First-principles data

YMn2BC [Cm] | r²SCAN | second-order elastic constant C11: 282 GPa | second-order elastic constant C12: 82.1 GPa | second-order elastic constant C13: 37.1 GPa | second-order elastic constant C22: 252 GPa | second-order elastic constant C23: 98.9 GPa | second-order elastic constant C33: 272 GPa
Rb4HI2Cl [P2/m] | r²SCAN+rVV10 | valence-band separation Ev1 − Ev2: 0.71 eV
PtInTe [Pca21] | r²SCAN | CIE L*: 75 | color coordinate a*: -4 | yellowness (b*): -1 | chroma (C*ab): 4
ordered Ta0.5Nb2.5W [I4/mmm] | r²SCAN | formation energy per atom: -0.01 eV per atom
CaAg2GeF8 [P2/m] | r²SCAN | cell volume per atom: 14.8 Å³/atom
K2TaO3F [I4mm] | HSE | theoretical band gap: 3.84 eV
TlPbI2Cl [Cmcm] | r²SCAN+rVV10 shifted to the HSE06 gap | lowest photon energy with direct absorption coefficient α_dir ≥ 1 μm⁻¹: 3.27 eV | theoretical absorption onset energy minus bandgap: 0.16 eV | lowest photon energy with direct absorption coefficient α_dir ≥ 10 μm⁻¹: 3.72 eV | linear absorption coefficient (direct transitions, 589 nm): 0.00 per μm | theoretical maximum power conversion efficiency of a 0.5 μm thick solar cell from direct absorption: 2.3 %
Ca2LaZn2Ge2 [R-3m] | r²SCAN+rVV10 | real relative permittivity (n² − k²) at 633 nm: 2.3 | optical dielectric constant (imaginary part, 633 nm): 17
Sr2CaPd4Sb3 [P-4m2] | r²SCAN | ħω_p: 3.34 eV | Fermi-surface rms average of vF: 4.82 ×10⁵ m/s | ρ0 × λ: 22.0 ×10⁻¹⁶ Ω m² | lowest plasma frequency ωp: 2.93 eV | maximum Drude plasma frequency: 3.53 eV | ρ0λ along the best axis: 18.4 ×10⁻¹⁶ Ω m²
CsMnTiBr6 [C2] | r²SCAN+U+rVV10 | width of the fully spin-polarized energy window below the VBM: 1.20 eV | energy of the other spin channel's band edge above the conduction band minimum: 0.70 eV
NbIrAl [P-62m] | r²SCAN | distance between the nearest iridium and aluminum atoms: 2.60 Å | distance between the nearest niobium and iridium atoms: 2.77 Å
K3NbO3S [P21/m] | r²SCAN | electric field gradient Vzz at Nb: 4.60 ×10²¹ V/m² | asymmetry parameter of the electric field gradient at Nb: 0.39 | size of the Nb NMR quadrupolar coupling CQ: 35.6 MHz | maximum niobium nuclear quadrupole resonance (NQR) frequency: 5.86 MHz | electric field gradient Vzz at S: 1.43 ×10²¹ V/m² | asymmetry parameter of the electric field gradient at S: 0.75
BiCu6O8Br [Fm-3m] | HSE | theoretical band gap: 1.04 eV
KTlPuBr6 [P-31c] | r²SCAN+rVV10 | formation energy per atom: -1.53 eV per atom
Rb2Li2PuSe4 [C2/m] | r²SCAN+rVV10 | electric field gradient Vzz at Rb: -2.24 ×10²¹ V/m² | asymmetry parameter of the electric field gradient at Rb: 0.08 | size of the Rb NMR quadrupolar coupling CQ: 7.24 MHz | maximum rubidium nuclear quadrupole resonance (NQR) frequency: 3.62 MHz | electric field gradient Vzz at Li: -0.051 ×10²¹ V/m² | asymmetry parameter of the electric field gradient at Li: 0.27
ordered Ba0.5Ca2.5Zn2 [P4/mmm] | r²SCAN | formation energy per atom: -0.17 eV per atom
C14H15NO6 [P-1] | HSE | theoretical direct band gap: 3.43 eV | theoretical band gap with SOC: 3.43 eV
CoSn4 [P4/mmm] | r²SCAN | D(EF): 0.40 per eV per atom
LiSrRhF6 [P312] | r²SCAN | electric field gradient Vzz at Li: -0.016 ×10²¹ V/m² | asymmetry parameter of the electric field gradient at Li: 0.00 | size of the Li NMR quadrupolar coupling CQ: 0.016 MHz | maximum lithium nuclear quadrupole resonance (NQR) frequency: 0.008 MHz | electric field gradient Vzz at Sr: -5.07 ×10²¹ V/m² | asymmetry parameter of the electric field gradient at Sr: 0.00
MgCu2In2 [Pmmn] | r²SCAN | formation energy per atom: -0.11 eV per atom
FeRhIr2 [I-4m2] | r²SCAN (remark: metallic, and in good metals electrons carry most of the heat) | ratio of bulk to shear moduli (K/G): 1.86 | longitudinal wave velocity: 5.48 km s⁻¹ | transverse sound velocity: 3.07 km s⁻¹ | vm: 3.42 km s⁻¹ | θD: 426 K | amorphous limit of the lattice thermal conductivity: 1.1 W/mK
BaPdPtSn [R3m] | r²SCAN | electric field gradient Vzz at Ba: -15.1 ×10²¹ V/m² | asymmetry parameter of the electric field gradient at Ba: 0.00 | size of the Ba NMR quadrupolar coupling CQ: 86.4 MHz | maximum barium nuclear quadrupole resonance (NQR) frequency: 43.2 MHz | electric field gradient Vzz at Pd: 9.33 ×10²¹ V/m² | asymmetry parameter of the electric field gradient at Pd: 0.00
Fe3Zn4 [I4/mmm] | r²SCAN | formation energy per atom: 0.01 eV per atom
Zr12AuIn3 [P4/mmm] | r²SCAN | theoretical band gap with SOC: 0.00 eV
BiMoO4Cl [C2/m] | r²SCAN | average QTAIM atomic volume of Bi: 17.8 Å3 | average QTAIM atomic volume of Mo: 11.1 Å3 | average QTAIM atomic volume of O: 17.0 Å3 | average QTAIM atomic volume of Cl: 31.6 Å3
Na2Tl2B10O17 [C2/c] | r²SCAN | electric field gradient Vzz at Na: -1.28 ×10²¹ V/m² | asymmetry parameter of the electric field gradient at Na: 0.54 | size of the Na NMR quadrupolar coupling CQ: 3.22 MHz | maximum sodium nuclear quadrupole resonance (NQR) frequency: 1.69 MHz | electric field gradient Vzz at Tl: 7.19 ×10²¹ V/m² | asymmetry parameter of the electric field gradient at Tl: 0.52
BaAgAu4 [F-43m] | r²SCAN | average QTAIM charge of Ba: 1.32 e | average QTAIM charge of Ag: 0.01 e | average QTAIM charge of Au: -0.33 e
RbTlWS4 [P21/m] | r²SCAN+rVV10 shifted to the HSE06 gap | refractive index at 589 nm for light polarized at 3° to a: 2.49 | refractive index at 589 nm for light polarized nearly perpendicular to the ab plane: 2.55 | n (E ∥ b, λ = 589 nm): 2.56
CaGe3 [I4/mmm] | r²SCAN | K0: 55 GPa
Pd5Cd [Cmmm] | r²SCAN | ħω_p: 4.83 eV | Fermi-surface rms average of vF: 3.59 ×10⁵ m/s | ρ0 × λ: 10.2 ×10⁻¹⁶ Ω m² | lowest plasma frequency ωp: 4.12 eV | maximum Drude plasma frequency: 5.44 eV | ρ0λ along the best axis: 8.01 ×10⁻¹⁶ Ω m²
Ho2Te3 [Fddd] | r²SCAN+rVV10 | second-order elastic constant C11: 60.5 GPa | second-order elastic constant C12: 16.5 GPa | second-order elastic constant C13: 26.4 GPa | second-order elastic constant C22: 88.7 GPa | second-order elastic constant C23: 13.4 GPa | second-order elastic constant C33: 75.3 GPa
Ca6Ni2In [Immm] | r²SCAN | Ni 3d electron count per atom (filled states): 9.1 | occupied Ni 3d band center relative to the Fermi level: -1.53 eV | In 5s electron count per atom (filled states): 1.7 | occupied In 5s band center relative to the Fermi level: -5.15 eV | In 5p electron count per atom (filled states): 3.7 | occupied In 5p band center relative to the Fermi level: -1.14 eV